| Crystal | System | Theory | Remark | Lowest harmonic frequency in the band [cm-1] | Highest harmonic frequency in the band [cm-1] |
|---|---|---|---|---|---|
| a-SiO2 surface at a coverage of 4.1 OH/nm² | band of the wag of CH2 bonded to two C (mixed with the wag of CH2 bonded to C and N; 2 modes per cell) at the reacting site after the step O-H* + SiMe3(NC4H8) → O-SiMe2(NC4H8)* + CH4, in-plane cell area of 1.5 nm² | r²SCAN+rVV10 | such values missed their lab check in r2SCAN+rVV10; one small patch, and a learned potential made the glass; the product may have lower forms | 1308 | 1337 |